| crystal | space group | case | experimental value | method | remark | calculated E_gap [eV] |
|---|---|---|---|---|---|---|
| Co2IrNb | P4/mmm | (110) in-plane biaxial strain of +1.6% | - | DFT-HSE06 | - | 0.00 |
| B2 AlNi | Pm-3m | ε_[110] = +2%, uniaxial | unstrained AlNi (CsCl structure, Pm-3m): band gap 0 eV (metallic, no gap) | DFT (LDA) | - | 0.00 |
| Zn3MnTe4 | P-42m | (110) in-plane biaxial strain of -0.8% | - | DFT-r2SCAN | - | 1.68 |
| Pt3SeS5 | R3 | - | - | HISS | - | 1.31 |
| AlB2N3 | P-4m2 | (001)-plane biaxial strain: +1.5%, cell clamped out of plane | - | OFR2 | - | 2.53 |
| AuSbSe2 | R-3m | - | - | DFT-HSE06 | - | 0.00 |
| SnSr4Te5 | I4/mmm | - | - | optB88-vdW | - | 0.97 |
| BeCd4S5 | I-4 | at 0.5 GPa | - | HISS+SOC | - | 3.07 |
| Sr2AuSb | Fm-3m | - | - | PBE0 | - | 1.40 |
| Ag2CO3 | P21/m | +0.75% shear strain between [001] and [010] | unstrained Ag2CO3 (monoclinic, P21/m): band gap 2.5 eV | r2SCAN+rVV10+SOC | - | 0.81 |
| BaEu4Cd | P4/mmm | - | - | HISS | doubtful: it relaxed to a cell whose proportions differ from the given one's by over 8% | 0.00 |
| Sn2CdMgP2As2 | P1 | - | - | DFT-HSE06 | - | 1.21 |
| Ta2Sr2O7 | Cmcm | - | band gap 4.6 eV (powder) | DFT-HSE06 | - | 4.42 |
| Mo3Ta | Cmcm | - | - | DFT-HSE06 | - | 0.00 |
| Al6WMoTi4 | C2/m | ε_[010] = -0.8%, uniaxial | - | SCAN+rVV10 | - | 0.00 |
| WMo3 | Cmmm | - | - | DFT-HSE06 | - | 0.00 |
| GaIn5P4Sb2 | C222 | ε_[010] = +1%, uniaxial | - | DFT-HSE06 | - | 0.62 |
| In5P4Sb | I-4 | - | - | DFT-r2SCAN | - | 0.76 |
| PbSrNa2I6 | R3 | - | - | DFT-HSE06 | - | 4.19 |
| MgPb3S2Se2 | Pmm2 | - | - | HISS | - | 0.72 |
| Zn2Mg2Se3Te | Cm | - | - | LAK | - | 1.96 |
| SnAgAu2 | I-4m2 | - | - | WC | - | 0.00 |
| BN | F-43m | (111) in-plane biaxial strain of +0.5% | unstrained BN (zincblende, F-43m): band gap 6.4 eV (300 K, indirect) | GLLB-SC | - | 6.61 |
| AlTaHfC | P-6m2 | - | - | DFT-HSE06 | - | 0.00 |
| YAlN2 | P3m1 | -1.5% uniaxial strain along [1-100] | - | GW (G0W0 from r2SCAN) | - | 2.74 |
| YScS3 | R3c | - | - | revPBE0 | - | 3.76 |
| Cu3Ti | P63/mmc | using the TiRh3 cell parameters | - | DFT-HSE06 | - | 0.00 |
| Si2GeSn | R3m | - | - | DFT-HSE06 | - | 0.53 |
| CdMgSi2Sb3As | P1 | - | - | DFT-PBEsol | - | 0.60 |
| ZrTiSb | I4/mmm | - | - | DFT-HSE06 | - | 0.00 |
| WMoAgCs3O8 | P3m1 | using the Cs3NaMoWO8 cell parameters | - | mTASK | - | 4.91 |
| PdHfGe | F-43m | - | - | DFT-HSE06 | - | 0.82 |